r2SCAN+rVV10 predicts that a shorted capacitor of polar (Pca21) ZrO2 (001) between Ti-ended TiN(111) electrodes (8 cation planes thick, rock-salt TiN strained to fit the film, abrupt single-domain model, polarization counted from cubic fluorite, with 1/2 O added for each outermost cation at its top interface, polarized away from the top interface, planes counted from the interface that the polarization points away from) (remark: not checked against measurements) has an out-of-plane polar cation–anion displacement δz in cation plane 7 of 0.24 Å.

r²SCAN predicts that a regular Ga–O bond near the a-SiO2/β-Ga2O3(-201) interface (0.0 Å into the β-Ga2O3 from interface 1, total charge 0, reaction: Ga-O + H2O → Ga-OH + H-O) (remark: one path at one site in one model; the bonds that change differ from those named; only H's modes are counted, with one too many at the saddle; not checked against measurements) has a zero-point vibrational energy (ZPVE) correction to the forward barrier height, with H of -0.015 eV, a zero-point energy correction to the forward activation energy, with deuterium of -0.011 eV, a zero-point correction to the reverse barrier with hydrogen of -0.001 eV, a zero-point shift of the backward barrier, ²H of -0.001 eV, a zero-point vibrational energy (ZPVE) correction to the energy of reaction, with H of -0.014 eV and a ZPE(final state) − ZPE(initial state), D isotope of -0.010 eV.

G0W0 from r2SCAN + r2SCAN relaxation energies predicts that an Au interstitial (Au_i) in fluorite calcium difluoride (remark: a lower state may be missing; the guest may have taken a host atom's site; spin-orbit coupling matters here, and is left out; less sure for a partly filled d or f shell; the host's gap may be too narrow; not converged with the cell's size; not checked against measurements) has a (+1/+2) CTL above the VBM of 3.37 eV and a (−1/+1) CTL above the VBM of 6.99 eV.

r2SCAN on HSE06 geometries gives a F–La defect pair (FO–LaZr) in ordered Hf0.5Zr0.5O2 (Pc) (polar orthorhombic phase, Hf and Zr in alternate (001) planes, charge -1, spin 1/2, on the O site with 1 Hf and 2 Zr at a mean 2.11 Å, about C1 symmetry, nucleus: F with 1 Zr at 2.17 Å, 1 Hf at 2.18 Å and 1 La at 2.45 Å, part of the defect, 2.17 Å from the atom with the most spin) (remark: this charge is never the stable one; in a test radical the isotropic part was over 25% off the all-electron value) an a_iso(¹⁹F) of 5.79 MHz and an anisotropic ¹⁹F hyperfine constant b (A∥ = a + 2b) of 9.51 MHz.

ωB97M-V//ωB97X-D3(BJ) predicts that the gas-phase dissociative ionization e⁻ + Hf(NMe2)(OH)2 → Hf(OH)2 + NMe2⁺ (rearranged) + 2 e⁻ (remark: not checked against measurements) has a thermodynamic energy threshold E_thr at 0 K of 9.40 eV.

r2SCAN+rVV10 gives a Cl atom (bonded to Al) of intact adsorbed AlCl3 on SiO2(10-10) (α-quartz) hydroxylated with 7.6 vicinal silanols per nm² (coverage 0.76 per nm²) a r(Cl-Al) of 2.10 Å and a height along the surface normal, measured from the adsorbate-free slab's topmost heavy atom of 2.5 Å.

rev-vdW-DF2//r2SCAN+rVV10 gives the etch step (*Ge)(*Si)GeF2 + HF(g) → (*Si)GeF3 + *GeH (HF breaking the Ge-Ge back bond; once the site has reacted with 1 F2) on (100)-oriented Si0.5Ge0.5 with a 2×1 surface whose dimer atoms each carry one F (at the Ge that starts bonded to F at 1.72, F at 1.78, Si at 2.40 and Ge at 2.43 Å, whose 2.43 Å bond breaks, 1.22 nm² cell) (remark: r2SCAN+rVV10 missed its lab check on barriers; one random arrangement of the alloy) a ΔE‡ relative to the adsorbed reactants of 1.92 eV, an energy of the transition state with respect to the infinitely separated reactants of 1.44 eV and an Ea (reverse) of 1.30 eV.

PBEsol + harmonic transition-state theory on rescaled r2SCAN geometries and vibrations predicts that an added bromine atom in amorphous Ta36Si14N50 (mean over cells, no tunneling) (remark: not checked against measurements; a most stable site has a host atom moved to another place, and a lower one may have been missed; one hop may have a higher saddle; an unconverged hop may be higher; mostly host atoms move at a saddle, so the prefactor is poor; leaves out a cell with no converged saddle; for H in metallic glasses such barriers are mostly above the measured ones; a learned potential made the glass; may be off by several orders of magnitude) has a log₁₀ D (D in m²/s) at 25 °C of -77.7, a log₁₀ D (D in m²/s) at 100 °C of -63.6 and a log₁₀ D (D in m²/s) at 400 °C of -38.5.

rev-vdW-DF2 gives the decomposition of SiH3Cl* to SiH3* + Cl* over Co/Si-terminated CoSi(100) in the presence of coadsorbed PF3 (4.3 nm⁻²) (1.17 nm² cell) a Si-Cl bond length in the transition state (breaking bond) of 2.88 Å, a transition-state imaginary-mode wavenumber with immobile slab atoms, sign dropped of 117 1/cm, a Bader charge on the adsorbate in the transition state (net) of -0.36 e and a ZPVE correction to the forward barrier height of -0.02 eV.

binary-encounter-Bethe (BEB) theory on G0W0 levels//ωB97X-D3(BJ) predicts that gaseous SiF(NH2) (name: amidofluorosilicon) (remark: not checked against measurements) has an electron-impact total ionization cross section (TICS) at 10 eV of 0.0256 Å², an electron-impact total ionization cross section (TICS) at 12 eV of 0.417 Å², an electron-impact total ionization cross section (TICS) at 15 eV of 1.12 Å², an electron-impact total ionization cross section (TICS) at 20 eV of 2.50 Å², an electron-impact total ionization cross section (TICS) at 30 eV of 4.62 Å² and an electron-impact total ionization cross section (TICS) at 50 eV of 6.43 Å².

HSE06 gives a dangling bond on a Si atom bonded to three N, with H added, near the interface of Si3N4 on the polar orientations of Al0.25Ga0.75N (5.1 Å into the amorphous Si3N4 from interface 2, the N face, (000-1), of Al0.25Ga0.75N against Si3N4) (remark: one site in one model; a lower structure may be missing; a form with H as a separate proton is probably lower; not checked against measurements) a binding energy of H relative to a free H atom (positive if bound), charge state 0 before and after binding of 4.00 eV and a hydrogen binding energy referenced to the free atom (Fermi energy at the Al0.25Ga0.75N valence-band maximum, positive if favourable) of 2.15 eV.

TASK on r2SCAN geometries predicts that ZnSe (F-43m) with As on 3.12% of the Se sites (6.9×10²⁰ cm⁻³) (periodic array of neutral dopants, at the undoped r2SCAN lattice, no spin-orbit coupling) (remark: not checked against measurements) has an EV(doped) − EV(undoped) with the host cores aligned of 0.203 eV, an unfolded spectral weight of the valence band maximum of 77 %, a VBM weight on As of 13 %, a VBM exchange splitting ΔEex (minority − majority) of 0.022 eV, a dopant-induced CB edge shift (host-core reference) of 0.065 eV and a spectral weight retained by the conduction band edge of 99 %.

PBEsol ΔSCF on r2SCAN geometries gives Si on Y's site next to Zr on Y's site in cubic Y2O3 (Ia-3) (charge -2, on the Y site with 6 O at 2.25 to 2.33 Å and the Y site with 6 O at 2.28 Å, atom: O with 1 Zr at 1.95 Å and 2 Y at 2.19 to 2.35 Å, 2.0 Å from the defect) (remark: such values missed their lab check) an O 1s BE shift vs. pristine crystal of -1.04 eV.

optB88-vdW//rev-vdW-DF2 gives the reaction Rh(hfac)(CO)2* → Rh(hfac)(CO)* + CO* on Rh(211) precovered with 5.6 CH3 per nm² (1.78 nm² cell, hfac: hexafluoroacetylacetonate) (remark: the same calculation in rev-vdW-DF2 missed its lab check on clean surfaces' barriers) a reaction barrier measured from the adsorbed reactant of 0.39 eV, a TS energy vs. gas-phase reactant of -1.44 eV and a transition-state energy relative to that on the clean surface, both referenced to the gas phase of 2.30 eV.

rev-vdW-DF2 predicts that subsurface C interstitial in Mo(100) (1.3 C atoms/nm², most stable site 2.15 to 4.3 Å deep) has a largest atomic displacement in the host lattice of 0.50 Å and a host-lattice strain energy of 1.54 eV.

RPBE ΔSCF on r2SCAN+rVV10 geometries gives a surface Ni atom (bonded to 4 Si, and to I of the adsorbate; 0.2 Å above the adsorbate-free surface's top heavy atom; one of 2 alike) beside reacted HfI4 (split into HfI2 (on Ni and Si), I (on Ni) and I (on Si)) on pristine NiSi(010) in the Pnma setting with b as the smallest lattice parameter (coverage 0.89 per nm²) (remark: its lab check passed, but had no case like this; the thin slab distorts; the surface is metastable, as it has a lower form; its calibration, in a metal, may not carry over; other products may be lower) a Ni 2p3/2 core-level binding energy (CLBE, Fermi-level reference, aligned to one measured peak) of 852.86 eV.

r2SCAN+rVV10 predicts that an adsorbed Co 6-mer on clean rutile-type TiO2(110) (lowest form found, unreacted with the surface) (remark: this method missed its lab check; an atom lies within the surface; includes the cost of raising sunken adatoms to the surface; depends on the slab's thickness) has a binding energy per atom relative to isolated adatoms (positive = bound) of -0.02 eV and a dissociation energy for loss of one atom as an isolated adatom of 0.04 eV.

RPBE//rev-vdW-DF2 gives the splitting of adsorbed WF6 into adsorbed WF5 and one F adatom on the Si-terminated (112) face of tetragonal WSi2 precovered with fluorine at an areal density of 14.5 atoms/nm² (1.24 nm² cell) (remark: the surface itself rearranges; the layer rearranges into a lower form than its reference; the barrier may be too high, as the path starts above the reactants' lowest state; counts from the reactant's rearranged layer; the top may be too high, as its layer is in a higher form than the reactant's; may include a further rebuilding of the surface; no saddle, and the path may rise further; the reactant is unbound in this method, so this means little) a proposed-path barrier height above the adsorbed initial state of 1.12 eV.

ωB97M-V/SMD//B3LYP-D4 gives the aq. reaction producing H2SO4 + GeH(OH)2(OSiH3) from S(O)2(OH)(OOH) + GeH(OH)2(SiH3) (undissociated molecules at 1 mol/L in pure water, no explicit solvent) (remark: checked against only a few measurements) a Gibbs free energy change for the reaction at 25 °C of -476.8 kJ mol⁻¹ and an Eel(products) − Eel(reactants) of -481.4 kJ mol⁻¹.

ωB97M-V//ωB97X-D3(BJ) gives the gas-phase dissociation LaH(tBu)2⁻ (rearranged) → LaH(tBu)⁻ + tBu (remark: not checked against measurements) a fragmentation energy at 0 K of 2.24 eV.

PBEsol on r2SCAN geometries predicts that the recoil ejection of HBr from the surface of monoclinic HfO2(-111), initially bare, with 6.9 HBr per nm² added (kick along the outward normal to the group HBr as a whole, which has no covalent bonds to the surface and whose Br is outermost, 1.31 nm² cell at 0 K) (remark: not checked against measurements) has an unrelaxed removal energy of neutral HBr (all atoms fixed) of 0.43 eV.

rev-vdW-DF2 gives Zn(C2H5)2 on Ir(111) + 2.5 Me-amd/nm² precoverage (1.61 nm² cell, Me-amd: N,N'-dimethylacetamidinate) (remark: this method missed its lab check on clean surfaces; an adsorbed state may be short-lived) an E_ads (negative if bound) of -1.14 eV.

rev-vdW-DF2 predicts that Si(CH3)2 adsorbed on Al/Cu-terminated η2-CuAl (001) (b < c < a axis convention) has a minimum bond length from adsorbed-species silicon to surface aluminum of 2.50 Å, an intra-adsorbate C–H bond length of 1.10 Å and an intra-adsorbate C–Si bond length of 1.90 Å.

HSE06 ΔSCF on r2SCAN+rVV10 geometries predicts that a surface O atom (bonded to 2 H and 2 La; donating 2 H bonds to O; 0.3 Å above the adsorbate-free surface's top heavy atom) beside reacted HCl (split into Cl (on La) and H (on O)) on hydroxylated hexagonal La2O3(0001) surface at a coverage of 10.0 OH nm⁻² (coverage 0.83 per nm²) (remark: its lab check passed, but had no case like this; one of several forms of this termination; the surface is metastable, as it has a lower form; other products may be lower; a little less sure, as it converged slowly) has an O 1s core ionization energy (relative to the vacuum level of the surface with no adsorbate, calibrated using one experimental peak) of 536.16 eV.